hexagonal PdSrAs (#187) was studied in AM05, where its atomic volume equals 23 Å3/atom.